First-principles data

* As2GeS2Zn3 (P-4m2, No. 115), (114) facet: r²SCAN surface energy 0.58 J/m2